Simulation summary

crystal, space group, system, functional, remark, result, observed
Cu7Pt2, "P-31m, no. 162", -, EAM (force field), -, lowest zone-center optical phonon frequency (negative if imaginary) 73.04 cm-1, -
Bi3LiO8, "C2/m, no. 12", -, SevenNet-0 (machine-learned potential), -, lowest zone-center optical phonon frequency (negative if imaginary) -99.71 cm-1, -
C8H12N4, P-1, -, rVV10, -, lowest zone-center optical phonon frequency (negative if imaginary) 70.02 cm-1, -
CaRuN3, Cmcm, -, PET-OMat-S (machine-learned potential), -, lowest zone-center optical phonon frequency (negative if imaginary) -128.3 cm-1, -
AgAu2Fe4, "Cmmm, no. 65", -, EAM (force field), -, lowest zone-center optical phonon frequency (negative if imaginary) 19.40 cm-1, -
ordered Ba0.5Sr0.5Zn2O3, "C2/m, no. 12", -, rigid-ion Morse (force field), doubtful: it relaxed to a cell whose proportions differ from the given one's by over 8%, lowest zone-center optical phonon frequency (negative if imaginary) 35.64 cm-1, -
CGe3Si, "Cm, no. 8", -, SevenNet-l3i5 (machine-learned potential), -, lowest zone-center optical phonon frequency (negative if imaginary) 67.08 cm-1, -
AuAsS4, C2/c, -, SevenNet-l3i5 (machine-learned potential), -, lowest zone-center optical phonon frequency (negative if imaginary) 48.69 cm-1, -
MgAuZn2Ge, I4mm, -, r2SCAN meta-GGA, -, lowest zone-center optical phonon frequency (negative if imaginary) 70.66 cm-1, -
GaAl4As5, I-4m2, -, GFN1-xTB (tight binding), -, lowest zone-center optical phonon frequency (negative if imaginary) 51.79 cm-1, -
CuGe4Se3Te2, I4mm, -, MACE-MPA-0 (machine-learned potential), -, lowest zone-center optical phonon frequency (negative if imaginary) -97.49 cm-1, -
C6H9TlF3NO, "P2_1/c, no. 14", -, rVV10, -, lowest zone-center optical phonon frequency (negative if imaginary) 17.57 cm-1, -
AgAl3CoPt, "I4/mmm, no. 139", -, DFT (PBEsol), -, lowest zone-center optical phonon frequency (negative if imaginary) 67.19 cm-1, -
ordered Hg0.25Zn0.75S0.5Se0.5, "Pmm2, no. 25", -, HSE12s, -, lowest zone-center optical phonon frequency (negative if imaginary) 33.53 cm-1, -
Ge6O, P-31m, -, DFT (PBEsol), -, lowest zone-center optical phonon frequency (negative if imaginary) -243.4 cm-1, -
Fe3Se, Cmcm, -, MACE-MPA-0 (machine-learned potential), -, lowest zone-center optical phonon frequency (negative if imaginary) 69.77 cm-1, -
ordered In0.4Ga0.2Al0.4As, "I-4m2, no. 119", -, DFT (PBEsol), -, lowest zone-center optical phonon frequency (negative if imaginary) 46.63 cm-1, -
ordered Nb0.75Ta0.25Co, "P4/mmm, no. 123", -, MACE-MPA-0 (machine-learned potential), doubtful: it relaxed to a cell whose proportions differ from the given one's by over 8%, lowest zone-center optical phonon frequency (negative if imaginary) 52.35 cm-1, -
H2O2U, "R-3m, no. 166", -, SevenNet-l3i5+D3(BJ) (machine-learned potential), -, lowest zone-center optical phonon frequency (negative if imaginary) 129.7 cm-1, -
cadmium metasilicate (CdSiO3), "P2_1/c, no. 14", +1% [010] uniaxial strain, DFT (PBEsol), -, lowest zone-center optical phonon frequency (negative if imaginary) 39.74 cm-1; ε_∞ (isotropic average) 3.422; zero-frequency electronic refractive index (directional average) 1.850, "unstrained CdSiO3 (orthorhombic): refractive index = 1.739 (at 589 nm, single value listed)"
C28F14O6, "P2_1/c, no. 14", -, rVV10, -, lowest zone-center optical phonon frequency (negative if imaginary) 14.91 cm-1, -
carbon ditelluride (CTe2), "Pbcn, no. 60", at 1 gigapascals, rVV10, -, lowest zone-center optical phonon frequency (negative if imaginary) 13.28 cm-1, -
ordered Sr0.2Ca0.8O, "C2/m, no. 12", -, rigid-ion Morse (force field), -, lowest zone-center optical phonon frequency (negative if imaginary) 121.7 cm-1, -
Mo8Nb2Ta, "C2/m, no. 12", -, DFT (PBEsol), -, lowest zone-center optical phonon frequency (negative if imaginary) 145.2 cm-1, -
ClH2La, "R-3m, no. 166", -, rev-vdW-DF2, -, lowest zone-center optical phonon frequency (negative if imaginary) 48.41 cm-1, -
As4BePbSn2, "I-4, no. 82", -, PET-MAD-S 1.6 (machine-learned potential), -, lowest zone-center optical phonon frequency (negative if imaginary) 43.86 cm-1, -
Na3ClBr2, P-3m1, -, DFT-LDA, -, lowest zone-center optical phonon frequency (negative if imaginary) 68.36 cm-1, -
CoFe2Pt, "P-6m2, no. 187", -, MACE-MPA-0 (machine-learned potential), -, lowest zone-center optical phonon frequency (negative if imaginary) 61.83 cm-1, -
AlB2-type CrB2, P6/mmm, +3% biaxial strain in the (0001) plane, DFT (PBEsol), -, lowest zone-center optical phonon frequency (negative if imaginary) 405.9 cm-1, -
MnNi4Pd3, "Immm, no. 71", -, MACE-MPA-0 (machine-learned potential), -, lowest zone-center optical phonon frequency (negative if imaginary) 107.1 cm-1, -
O6PtSnSr2, "Fm-3m, no. 225", -, PET-OMAD-S (machine-learned potential), -, lowest zone-center optical phonon frequency (negative if imaginary) -216.3 cm-1, -
palladium(II) sulfide (PdS), "P6_3/mmc, no. 194", -, r2SCAN meta-GGA, -, lowest zone-center optical phonon frequency (negative if imaginary) 85.97 cm-1, -